the reaction 10 Al3Ti(s) + Ti(N(CH3)2)3Cp(g) → 3 AlN(s) + 11 TiC(s) + 27 Al(s) + 23/2 H2(g) was studied in r2SCAN+rVV10//rev-vdW-DF2 (remark: this method missed its lab check, putting depositions too far uphill), where its electronic reaction energy equals -9.84 eV, its reaction free energy with each gas at 1 bar (200 °C) equals -18.44 eV, its reaction free energy with each gas at 1 bar (300 °C) equals -19.67 eV and its reaction free energy with each gas at 1 bar (400 °C) equals -20.91 eV.